Simulation summary

Y6MoO12 (R-3) by r2SCAN meta-GGA => Y RMS displacement per axis at 298 K 0.068 Å, Mo RMS displacement per axis at 298 K 0.059 Å, O RMS displacement per axis at 298 K 0.081 Å
AgIn5S8 (F-43m) by r2SCAN meta-GGA => Ag RMS displacement per axis at 298 K 0.138 Å, In RMS displacement per axis at 298 K 0.112 Å, S RMS displacement per axis at 298 K 0.103 Å
GaTe (R-3m, #166) by r2SCAN+rVV10 => Ga RMS displacement per axis at 298 K 0.125 Å, Te RMS displacement per axis at 298 K 0.121 Å
Pt2Se3 (R-3m, #166) by r2SCAN+rVV10 => Pt RMS displacement per axis at 298 K 0.080 Å, Se RMS displacement per axis at 298 K 0.087 Å
Y2NBr2Cl (C2/m) by r2SCAN+rVV10 => Y RMS displacement per axis at 298 K 0.090 Å, N RMS displacement per axis at 298 K 0.093 Å, Br RMS displacement per axis at 298 K 0.106 Å, Cl RMS displacement per axis at 298 K 0.105 Å
Mg2SnO4 (P4122) by r2SCAN meta-GGA => Mg RMS displacement per axis at 298 K 0.071 Å, Sn RMS displacement per axis at 298 K 0.058 Å, O RMS displacement per axis at 298 K 0.070 Å
Mg2MnHfO6 (R3, #146) by r2SCAN+U => Mg RMS displacement per axis at 298 K 0.070 Å, Mn RMS displacement per axis at 298 K 0.051 Å, Hf RMS displacement per axis at 298 K 0.055 Å, O RMS displacement per axis at 298 K 0.068 Å
Y2SiO4S (Pbcm, #57) by r2SCAN meta-GGA => Y RMS displacement per axis at 298 K 0.070 Å, Si RMS displacement per axis at 298 K 0.060 Å, O RMS displacement per axis at 298 K 0.076 Å, S RMS displacement per axis at 298 K 0.092 Å
Ru7IrO16 (Immm, #71) by r2SCAN meta-GGA => Ru RMS displacement per axis at 298 K 0.048 Å, Ir RMS displacement per axis at 298 K 0.045 Å, O RMS displacement per axis at 298 K 0.065 Å
CaBe2As2 (P-3m1, #164) by r2SCAN meta-GGA => Ca RMS displacement per axis at 298 K 0.087 Å, Be RMS displacement per axis at 298 K 0.097 Å, As RMS displacement per axis at 298 K 0.075 Å
La2MnO2Se2 (Cmc2_1, #36) by r2SCAN meta-GGA => La RMS displacement per axis at 298 K 0.081 Å, Mn RMS displacement per axis at 298 K 0.124 Å, O RMS displacement per axis at 298 K 0.087 Å, Se RMS displacement per axis at 298 K 0.100 Å
Na2ZnSiO4 (Pna2_1, #33) by r2SCAN meta-GGA => Na RMS displacement per axis at 298 K 0.129 Å, Zn RMS displacement per axis at 298 K 0.091 Å, Si RMS displacement per axis at 298 K 0.079 Å, O RMS displacement per axis at 298 K 0.108 Å